First-principles data

PET-MAD-S 1.6 (machine-learned potential) predicts that neutral Va_Au in Ca₂Ir₃AuGe₄ (space group P4̄m2) (40-atom supercell, elemental reference states) has an E_form of 0.1 eV.